compound & method & remark & n-type Schottky barrier height [eV] & p-type Schottky barrier height [eV] \\
\hline
Pt(111) (Fm-3m) contact on Ag3PS4(010) (Pmn2_1) & r2SCAN+rVV10 with HSE06 band edges & this method failed a lab check: a barrier's change between two metals on one substrate & 1.32 & 0.973 \\
Al(100) (Fm-3m) contact on TaVO5(100) (Pnma) & r2SCAN+rVV10 with HSE06 band edges & this method failed a lab check: a barrier's change between two metals on one substrate & 0.0160 & 3.48 \\